Simulation summary

transition-state theory with Eckart tunneling on r2SCAN-D4//ωB97X-D3(BJ) run on gas-phase reaction MoH2Cp2 + cyclo[CH2SiH2CH2SiH2] → MoH(CH2SiH2CH2SiH3)Cp2, second reactant: a molecular model of a carbosilane ring of two Si; surface modeled: a low-k organosilicate (remark: not checked against measurements) finished: log10 of the rate constant in cm³ molecule⁻¹ s⁻¹ (100 °C, high-pressure limit) = -47.3, log10 of the rate constant in cm³ molecule⁻¹ s⁻¹ (200 °C, high-pressure limit) = -40.3, log10 of the rate constant in cm³ molecule⁻¹ s⁻¹ (300 °C, high-pressure limit) = -35.8, log10 of the rate constant in cm³ molecule⁻¹ s⁻¹ (400 °C, high-pressure limit) = -32.6
transition-state theory with Eckart tunneling on PBE0-D3(BJ)//ωB97X-D3(BJ) run on bimolecular gas-phase exchange ScBr3 + SiCl(CH3)3 → ScBr2Cl + SiBr(CH3)3 (remark: not checked against measurements; overstated, as the saddle lies below the reactants) finished: log10 of the rate constant in cm³ molecule⁻¹ s⁻¹ (100 °C, high-pressure limit) = -14.7, log10 of the rate constant in cm³ molecule⁻¹ s⁻¹ (200 °C, high-pressure limit) = -14.8, log10 of the rate constant in cm³ molecule⁻¹ s⁻¹ (300 °C, high-pressure limit) = -14.9, log10 of the rate constant in cm³ molecule⁻¹ s⁻¹ (400 °C, high-pressure limit) = -14.9
transition-state theory with Eckart tunneling on r2SCAN-D4//ωB97X-D3(BJ) run on protonolysis reaction WOF4(g) + PH3(g) → WO(PH2)F3(g) + HF(g) (remark: the same calculation in ωB97M-V missed its lab check on rates) finished: log10 of the rate constant in cm³ molecule⁻¹ s⁻¹ (100 °C, high-pressure limit) = -28.6, log10 of the rate constant in cm³ molecule⁻¹ s⁻¹ (200 °C, high-pressure limit) = -25.4, log10 of the rate constant in cm³ molecule⁻¹ s⁻¹ (300 °C, high-pressure limit) = -23.2, log10 of the rate constant in cm³ molecule⁻¹ s⁻¹ (400 °C, high-pressure limit) = -21.6
transition-state theory with Eckart tunneling on PW6B95-D3(BJ)//ωB97X-D3(BJ) run on insertion channel of the gas-phase SiCl2 + RhH(CO)4 reaction leading to Rh(SiHCl2)(CO)4 (remark: the same calculation in ωB97M-V missed its lab check on rates; may be far slower at low pressure) finished: log10 of the rate constant in cm³ molecule⁻¹ s⁻¹ (100 °C, high-pressure limit) = -22.0, log10 of the rate constant in cm³ molecule⁻¹ s⁻¹ (200 °C, high-pressure limit) = -20.5, log10 of the rate constant in cm³ molecule⁻¹ s⁻¹ (300 °C, high-pressure limit) = -19.5, log10 of the rate constant in cm³ molecule⁻¹ s⁻¹ (400 °C, high-pressure limit) = -18.8
transition-state theory with Eckart tunneling on PBE0-D3(BJ)//ωB97X-D3(BJ) run on gas-phase N2H4 activation by IrCl3 through oxidative addition to yield Ir(NH2)2Cl3 (remark: the same calculation in ωB97M-V missed its lab check on rates; needs a change of spin, so may be far slower; overstated, as the saddle lies below the reactants; may be far slower at low pressure; strong spin-orbit coupling is left out) finished: log10 of the rate constant in cm³ molecule⁻¹ s⁻¹ (100 °C, triplet path, high-pressure limit) = -10.0, log10 of the rate constant in cm³ molecule⁻¹ s⁻¹ (200 °C, triplet path, high-pressure limit) = -10.9, log10 of the rate constant in cm³ molecule⁻¹ s⁻¹ (300 °C, triplet path, high-pressure limit) = -11.6, log10 of the rate constant in cm³ molecule⁻¹ s⁻¹ (400 °C, triplet path, high-pressure limit) = -12.0
transition-state theory with Eckart tunneling on ωB97M-V//ωB97X-D3(BJ) run on the gas-phase ligand exchange Cu(P(CH3)3)(acac) + Al(CH3)3 → Cu(P(CH3)3)(CH3) + Al(acac)(CH3)2, acac: acetylacetonate (remark: not checked against measurements; a far lower saddle may exist; overstated, as the saddle lies below the reactants) finished: log10 of the rate constant in cm³ molecule⁻¹ s⁻¹ (100 °C, high-pressure limit) = -12.1, log10 of the rate constant in cm³ molecule⁻¹ s⁻¹ (200 °C, high-pressure limit) = -13.0, log10 of the rate constant in cm³ molecule⁻¹ s⁻¹ (300 °C, high-pressure limit) = -13.6, log10 of the rate constant in cm³ molecule⁻¹ s⁻¹ (400 °C, high-pressure limit) = -14.0
transition-state theory with Eckart tunneling on PW6B95-D3(BJ)//ωB97X-D3(BJ) run on gas-phase oxygen transfer Rh(MeCp) + N2O → RhO(MeCp) + N2 (remark: the same calculation in ωB97M-V missed its lab check on rates; needs a change of spin, so may be far slower; overstated, as the saddle lies below the reactants; a far lower saddle may exist) finished: log10 of the rate constant in cm³ molecule⁻¹ s⁻¹ (100 °C, triplet path, high-pressure limit) = -9.9, log10 of the rate constant in cm³ molecule⁻¹ s⁻¹ (200 °C, triplet path, high-pressure limit) = -10.6, log10 of the rate constant in cm³ molecule⁻¹ s⁻¹ (300 °C, triplet path, high-pressure limit) = -11.1, log10 of the rate constant in cm³ molecule⁻¹ s⁻¹ (400 °C, triplet path, high-pressure limit) = -11.4
transition-state theory with Eckart tunneling on PW6B95-D3(BJ)//ωB97X-D3(BJ) run on insertion channel of the gas-phase SiF2 + MoBr4 reaction leading to Mo(SiBrF2)Br3 (remark: the same calculation in ωB97M-V missed its lab check on rates; in ωB97M-V at 300 °C it's limited by collisions, so only an upper bound; a lower saddle may exist; overstated, as the saddle lies below the reactants; may be far slower at low pressure) finished: log10 of the rate constant in cm³ molecule⁻¹ s⁻¹ (100 °C, high-pressure limit) = -9.5, log10 of the rate constant in cm³ molecule⁻¹ s⁻¹ (200 °C, high-pressure limit) = -9.5, log10 of the rate constant in cm³ molecule⁻¹ s⁻¹ (300 °C, high-pressure limit) = -9.5, log10 of the rate constant in cm³ molecule⁻¹ s⁻¹ (400 °C, high-pressure limit) = -9.5
transition-state theory with Eckart tunneling on r2SCAN-D4//ωB97X-D3(BJ) run on protonolysis reaction SiCl(CH3)3(g) + CH3CH2OH(g) → Si(CH3)3(OCH2CH3)(g) + HCl(g) (remark: the same calculation in ωB97M-V missed its lab check on rates) finished: log10 of the rate constant in cm³ molecule⁻¹ s⁻¹ (100 °C, high-pressure limit) = -27.9, log10 of the rate constant in cm³ molecule⁻¹ s⁻¹ (200 °C, high-pressure limit) = -25.2, log10 of the rate constant in cm³ molecule⁻¹ s⁻¹ (300 °C, high-pressure limit) = -23.5, log10 of the rate constant in cm³ molecule⁻¹ s⁻¹ (400 °C, high-pressure limit) = -22.2
transition-state theory with Eckart tunneling on PW6B95-D3(BJ)//ωB97X-D3(BJ) run on gas-phase reaction HfCpCl3 + cyclo[CH2SiH2CH2SiH2] → Hf(CH2SiH2CH2SiH2(cyclo[CHCHCHCHCH]))Cl3, second reactant: a molecular model of a carbosilane ring of two Si; surface modeled: a low-k organosilicate (remark: not checked against measurements; another of the model's groups binds in the highest saddle, which may lie too low) finished: log10 of the rate constant in cm³ molecule⁻¹ s⁻¹ (100 °C, high-pressure limit) = -42.9, log10 of the rate constant in cm³ molecule⁻¹ s⁻¹ (200 °C, high-pressure limit) = -37.3, log10 of the rate constant in cm³ molecule⁻¹ s⁻¹ (300 °C, high-pressure limit) = -33.6, log10 of the rate constant in cm³ molecule⁻¹ s⁻¹ (400 °C, high-pressure limit) = -30.9
transition-state theory with Eckart tunneling on r2SCAN-D4//ωB97X-D3(BJ) run on the gas-phase protolysis Mo(CH2CHCH2)Cp(CO)2 + H2O2 → Mo(OOH)Cp(CO)2 + CH3CHCH2 (remark: the same calculation in ωB97M-V missed its lab check on rates; part of the path wasn't followed, so the barrier may be higher) finished: log10 of the rate constant in cm³ molecule⁻¹ s⁻¹ (100 °C, high-pressure limit) = -22.8, log10 of the rate constant in cm³ molecule⁻¹ s⁻¹ (200 °C, high-pressure limit) = -21.0, log10 of the rate constant in cm³ molecule⁻¹ s⁻¹ (300 °C, high-pressure limit) = -19.8, log10 of the rate constant in cm³ molecule⁻¹ s⁻¹ (400 °C, high-pressure limit) = -18.9
transition-state theory with Eckart tunneling on CCSD(T)//ωB97X-D3(BJ) run on protonolysis reaction MoO(OH)3Cl(g) + H2O(g) → MoO(OH)4(g) + HCl(g) (remark: the same calculation in ωB97M-V missed its lab check on rates; its basis overbinds saddles with such heavy atoms, so the barrier is probably too low) finished: log10 of the rate constant in cm³ molecule⁻¹ s⁻¹ (100 °C, high-pressure limit) = -16.0, log10 of the rate constant in cm³ molecule⁻¹ s⁻¹ (200 °C, high-pressure limit) = -15.5, log10 of the rate constant in cm³ molecule⁻¹ s⁻¹ (300 °C, high-pressure limit) = -15.2, log10 of the rate constant in cm³ molecule⁻¹ s⁻¹ (400 °C, high-pressure limit) = -14.9
transition-state theory with Eckart tunneling on PW6B95-D3(BJ)//ωB97X-D3(BJ) run on protonolysis reaction SiF3CH3(g) + HF(g) → SiF4(g) + CH4(g) (remark: the same calculation in ωB97M-V missed its lab check on rates) finished: log10 of the rate constant in cm³ molecule⁻¹ s⁻¹ (100 °C, high-pressure limit) = -33.6, log10 of the rate constant in cm³ molecule⁻¹ s⁻¹ (200 °C, high-pressure limit) = -29.4, log10 of the rate constant in cm³ molecule⁻¹ s⁻¹ (300 °C, high-pressure limit) = -26.6, log10 of the rate constant in cm³ molecule⁻¹ s⁻¹ (400 °C, high-pressure limit) = -24.6
transition-state theory with Eckart tunneling on PW6B95-D3(BJ)//ωB97X-D3(BJ) run on gas-phase protolysis Ru(C2H5)Cp(CO)2 + CH3CH2OH → Ru(CH3CH2O)Cp(CO)2 + C2H6 (remark: the same calculation in ωB97M-V missed its lab check on rates) finished: log10 of the rate constant in cm³ molecule⁻¹ s⁻¹ (100 °C, high-pressure limit) = -43.8, log10 of the rate constant in cm³ molecule⁻¹ s⁻¹ (200 °C, high-pressure limit) = -37.8, log10 of the rate constant in cm³ molecule⁻¹ s⁻¹ (300 °C, high-pressure limit) = -33.9, log10 of the rate constant in cm³ molecule⁻¹ s⁻¹ (400 °C, high-pressure limit) = -31.1
transition-state theory with Eckart tunneling on ωB97M-V//ωB97X-D3(BJ) run on gas-phase protolysis Ir(MeCp)(cod) + N2H4 → Ir(NH2NH)(cod) + MeCpH, MeCpH: 1-methylcyclopentadiene, cod: 1,5-cyclooctadiene (remark: this method missed its lab check on rates) finished: log10 of the rate constant in cm³ molecule⁻¹ s⁻¹ (100 °C, high-pressure limit) = -34.7, log10 of the rate constant in cm³ molecule⁻¹ s⁻¹ (200 °C, high-pressure limit) = -30.5, log10 of the rate constant in cm³ molecule⁻¹ s⁻¹ (300 °C, high-pressure limit) = -27.7, log10 of the rate constant in cm³ molecule⁻¹ s⁻¹ (400 °C, high-pressure limit) = -25.8
transition-state theory with Eckart tunneling on PBE0-D3(BJ)//ωB97X-D3(BJ) run on the gas-phase ligand exchange ZnCl2 + SiH(CH3)3 → ZnHCl + SiCl(CH3)3 (remark: not checked against measurements) finished: log10 of the rate constant in cm³ molecule⁻¹ s⁻¹ (100 °C, high-pressure limit) = -23.3, log10 of the rate constant in cm³ molecule⁻¹ s⁻¹ (200 °C, high-pressure limit) = -21.3, log10 of the rate constant in cm³ molecule⁻¹ s⁻¹ (300 °C, high-pressure limit) = -19.9, log10 of the rate constant in cm³ molecule⁻¹ s⁻¹ (400 °C, high-pressure limit) = -18.9
transition-state theory with Eckart tunneling on PBE0-D3(BJ)//ωB97X-D3(BJ) run on gas-phase addition of HCOOH to WO2Cl2 to form WO(HCOO)(OH)Cl2 (remark: not checked against measurements; part of the path wasn't followed, so the barrier may be higher; overstated, as the saddle lies below the reactants; may be far slower at low pressure) finished: log10 of the rate constant in cm³ molecule⁻¹ s⁻¹ (100 °C, high-pressure limit) = -11.2, log10 of the rate constant in cm³ molecule⁻¹ s⁻¹ (200 °C, high-pressure limit) = -12.1, log10 of the rate constant in cm³ molecule⁻¹ s⁻¹ (300 °C, high-pressure limit) = -12.6, log10 of the rate constant in cm³ molecule⁻¹ s⁻¹ (400 °C, high-pressure limit) = -13.0
transition-state theory with Eckart tunneling on r2SCAN-D4//ωB97X-D3(BJ) run on the gas-phase abstraction Si(CH3)3(N(CH3)2) + O → Si(CH3)3(N(CH2)(CH3)) + OH (remark: overstated, as the saddle lies below the reactants) finished: log10 of the rate constant in cm³ molecule⁻¹ s⁻¹ (100 °C, high-pressure limit) = -9.2, log10 of the rate constant in cm³ molecule⁻¹ s⁻¹ (200 °C, high-pressure limit) = -9.2, log10 of the rate constant in cm³ molecule⁻¹ s⁻¹ (300 °C, high-pressure limit) = -9.2, log10 of the rate constant in cm³ molecule⁻¹ s⁻¹ (400 °C, high-pressure limit) = -9.3
transition-state theory with Eckart tunneling on PW6B95-D3(BJ)//ωB97X-D3(BJ) run on bimolecular gas-phase exchange Ti(CH3)Cl3 + AlCl3 → TiCl4 + Al(CH3)Cl2 (remark: not checked against measurements; overstated, as the saddle lies below the reactants) finished: log10 of the rate constant in cm³ molecule⁻¹ s⁻¹ (100 °C, high-pressure limit) = -14.2, log10 of the rate constant in cm³ molecule⁻¹ s⁻¹ (200 °C, high-pressure limit) = -14.3, log10 of the rate constant in cm³ molecule⁻¹ s⁻¹ (300 °C, high-pressure limit) = -14.4, log10 of the rate constant in cm³ molecule⁻¹ s⁻¹ (400 °C, high-pressure limit) = -14.5
transition-state theory with Eckart tunneling on ωB97M-V//ωB97X-D3(BJ) run on gas-phase reaction CpRh(C4H6) + CH3CH2OH → Rh(CH2CHCHCH2)(CH3CH2O) + C5H6 (remark: this method missed its lab check on rates) finished: log10 of the rate constant in cm³ molecule⁻¹ s⁻¹ (100 °C, high-pressure limit) = -34.3, log10 of the rate constant in cm³ molecule⁻¹ s⁻¹ (200 °C, high-pressure limit) = -30.0, log10 of the rate constant in cm³ molecule⁻¹ s⁻¹ (300 °C, high-pressure limit) = -27.4, log10 of the rate constant in cm³ molecule⁻¹ s⁻¹ (400 °C, high-pressure limit) = -25.4
transition-state theory with Eckart tunneling on ωB97M-V//ωB97X-D3(BJ) run on gas-phase abstraction Ru(Me-amd)2(CO)2 + OH → Ru(CH3NC(CH2)NCH3)(Me-amd)(CO)2 + H2O, Me-amd: N,N'-dimethylacetamidinate (remark: not checked against measurements) finished: log10 of the rate constant in cm³ molecule⁻¹ s⁻¹ (100 °C, high-pressure limit) = -13.7, log10 of the rate constant in cm³ molecule⁻¹ s⁻¹ (200 °C, high-pressure limit) = -13.6, log10 of the rate constant in cm³ molecule⁻¹ s⁻¹ (300 °C, high-pressure limit) = -13.4, log10 of the rate constant in cm³ molecule⁻¹ s⁻¹ (400 °C, high-pressure limit) = -13.3
transition-state theory with Eckart tunneling on PBE0-D3(BJ)//ωB97X-D3(BJ) run on gas-phase insertion Ti(N(CH3)2)2Cl2 + SiF2 → Ti(N(CH3)2)2(SiClF2)Cl (remark: the same calculation in ωB97M-V missed its lab check on rates; a lower saddle may exist; overstated, as the saddle lies below the reactants; may be far slower at low pressure) finished: log10 of the rate constant in cm³ molecule⁻¹ s⁻¹ (100 °C, high-pressure limit) = -11.1, log10 of the rate constant in cm³ molecule⁻¹ s⁻¹ (200 °C, high-pressure limit) = -12.0, log10 of the rate constant in cm³ molecule⁻¹ s⁻¹ (300 °C, high-pressure limit) = -12.6, log10 of the rate constant in cm³ molecule⁻¹ s⁻¹ (400 °C, high-pressure limit) = -12.9
transition-state theory with Eckart tunneling on ωB97M-V//ωB97X-D3(BJ) run on protonolysis reaction SiHFI2(g) + HF(g) → SiF2I2(g) + H2(g) (remark: this method missed its lab check on rates) finished: log10 of the rate constant in cm³ molecule⁻¹ s⁻¹ (100 °C, high-pressure limit) = -31.4, log10 of the rate constant in cm³ molecule⁻¹ s⁻¹ (200 °C, high-pressure limit) = -27.6, log10 of the rate constant in cm³ molecule⁻¹ s⁻¹ (300 °C, high-pressure limit) = -25.1, log10 of the rate constant in cm³ molecule⁻¹ s⁻¹ (400 °C, high-pressure limit) = -23.3
transition-state theory with Eckart tunneling on r2SCAN-D4//ωB97X-D3(BJ) run on gas-phase abstraction Rh(EtCp)(chd) + F → Rh(cyclo[C(CHCH3)CHCHCHCH])(chd) + HF, chd: 1,3-cyclohexadiene (remark: not checked against measurements; in ωB97M-V at 300 °C it's limited by collisions, so only an upper bound; overstated, as the saddle lies below the reactants) finished: log10 of the rate constant in cm³ molecule⁻¹ s⁻¹ (100 °C, high-pressure limit) = -9.3, log10 of the rate constant in cm³ molecule⁻¹ s⁻¹ (200 °C, high-pressure limit) = -9.2, log10 of the rate constant in cm³ molecule⁻¹ s⁻¹ (300 °C, high-pressure limit) = -9.2, log10 of the rate constant in cm³ molecule⁻¹ s⁻¹ (400 °C, high-pressure limit) = -9.2
transition-state theory with Eckart tunneling on r2SCAN-D4//ωB97X-D3(BJ) run on gas-phase abstraction Rh(acac)(cod) + CH3 → Rh(cyclo[CH2CH2CHCHCH2CHCHCH])(acac) + CH4, acac: acetylacetonate, cod: 1,5-cyclooctadiene (remark: not checked against measurements) finished: log10 of the rate constant in cm³ molecule⁻¹ s⁻¹ (100 °C, high-pressure limit) = -14.9, log10 of the rate constant in cm³ molecule⁻¹ s⁻¹ (200 °C, high-pressure limit) = -14.5, log10 of the rate constant in cm³ molecule⁻¹ s⁻¹ (300 °C, high-pressure limit) = -14.3, log10 of the rate constant in cm³ molecule⁻¹ s⁻¹ (400 °C, high-pressure limit) = -14.0
transition-state theory with Eckart tunneling on PBE0-D3(BJ)//ωB97X-D3(BJ) run on gas-phase protolysis InCp + CH3C(O)OH → In(CH3C(O)O) + CpH (remark: the same calculation in ωB97M-V missed its lab check on rates) finished: log10 of the rate constant in cm³ molecule⁻¹ s⁻¹ (100 °C, high-pressure limit) = -19.2, log10 of the rate constant in cm³ molecule⁻¹ s⁻¹ (200 °C, high-pressure limit) = -18.2, log10 of the rate constant in cm³ molecule⁻¹ s⁻¹ (300 °C, high-pressure limit) = -17.5, log10 of the rate constant in cm³ molecule⁻¹ s⁻¹ (400 °C, high-pressure limit) = -17.0
transition-state theory with Eckart tunneling on ωB97M-V//ωB97X-D3(BJ) run on gas-phase reaction Pt(acac)2 + NH2 → Pt(CH3C(O)CHC(CH2)O)(acac) + NH3, acac: acetylacetonate (remark: not checked against measurements) finished: log10 of the rate constant in cm³ molecule⁻¹ s⁻¹ (100 °C, high-pressure limit) = -16.1, log10 of the rate constant in cm³ molecule⁻¹ s⁻¹ (200 °C, high-pressure limit) = -15.5, log10 of the rate constant in cm³ molecule⁻¹ s⁻¹ (300 °C, high-pressure limit) = -15.1, log10 of the rate constant in cm³ molecule⁻¹ s⁻¹ (400 °C, high-pressure limit) = -14.7
transition-state theory with Eckart tunneling on PBE0-D3(BJ)//ωB97X-D3(BJ) run on gas-phase reaction Co(acac)2 + OH → Co(CH3C(O)CHC(CH2)O)(acac) + H2O, acac: acetylacetonate (remark: not checked against measurements) finished: log10 of the rate constant in cm³ molecule⁻¹ s⁻¹ (100 °C, high-pressure limit) = -10.6, log10 of the rate constant in cm³ molecule⁻¹ s⁻¹ (200 °C, high-pressure limit) = -11.1, log10 of the rate constant in cm³ molecule⁻¹ s⁻¹ (300 °C, high-pressure limit) = -11.3, log10 of the rate constant in cm³ molecule⁻¹ s⁻¹ (400 °C, high-pressure limit) = -11.4
transition-state theory with Eckart tunneling on PBE0-D3(BJ)//ωB97X-D3(BJ) run on the gas-phase reaction MoH2Cp2 + Si(OOH)(OSiH3)3 → MoH(OOSi(OSiH3)3)Cp2 + H2, second reactant: a molecular model of a hydroperoxide; surface modeled: silica (remark: not checked against measurements; another of the model's groups binds in the highest saddle, which may lie too low) finished: log10 of the rate constant in cm³ molecule⁻¹ s⁻¹ (100 °C, high-pressure limit) = -35.4, log10 of the rate constant in cm³ molecule⁻¹ s⁻¹ (200 °C, high-pressure limit) = -31.4, log10 of the rate constant in cm³ molecule⁻¹ s⁻¹ (300 °C, high-pressure limit) = -28.8, log10 of the rate constant in cm³ molecule⁻¹ s⁻¹ (400 °C, high-pressure limit) = -26.9
transition-state theory with Eckart tunneling on PW6B95-D3(BJ)//ωB97X-D3(BJ) run on protonolysis reaction W(CH3)4(NH2)2(g) + NH3(g) → W(CH3)3(NH2)3(g) + CH4(g) (remark: the same calculation in ωB97M-V missed its lab check on rates) finished: log10 of the rate constant in cm³ molecule⁻¹ s⁻¹ (100 °C, high-pressure limit) = -22.8, log10 of the rate constant in cm³ molecule⁻¹ s⁻¹ (200 °C, high-pressure limit) = -21.1, log10 of the rate constant in cm³ molecule⁻¹ s⁻¹ (300 °C, high-pressure limit) = -19.9, log10 of the rate constant in cm³ molecule⁻¹ s⁻¹ (400 °C, high-pressure limit) = -19.0
transition-state theory with Eckart tunneling on ωB97M-V//ωB97X-D3(BJ) run on insertion channel of the gas-phase SiF2 + YCl3 reaction leading to Y(SiClF2)Cl2 (remark: this method missed its lab check on rates; overstated, as the saddle lies below the reactants; may be far slower at low pressure) finished: log10 of the rate constant in cm³ molecule⁻¹ s⁻¹ (100 °C, high-pressure limit) = -12.7, log10 of the rate constant in cm³ molecule⁻¹ s⁻¹ (200 °C, high-pressure limit) = -13.1, log10 of the rate constant in cm³ molecule⁻¹ s⁻¹ (300 °C, high-pressure limit) = -13.3, log10 of the rate constant in cm³ molecule⁻¹ s⁻¹ (400 °C, high-pressure limit) = -13.4
transition-state theory with Eckart tunneling on r2SCAN-D4//ωB97X-D3(BJ) run on gas-phase SiH2Cl2 activation by RhH(PF3)3 through oxidative addition to yield RhH(SiH2Cl)Cl(PF3)3 (remark: the same calculation in ωB97M-V missed its lab check on rates; may be far slower at low pressure) finished: log10 of the rate constant in cm³ molecule⁻¹ s⁻¹ (100 °C, high-pressure limit) = -19.0, log10 of the rate constant in cm³ molecule⁻¹ s⁻¹ (200 °C, high-pressure limit) = -18.4, log10 of the rate constant in cm³ molecule⁻¹ s⁻¹ (300 °C, high-pressure limit) = -18.0, log10 of the rate constant in cm³ molecule⁻¹ s⁻¹ (400 °C, high-pressure limit) = -17.7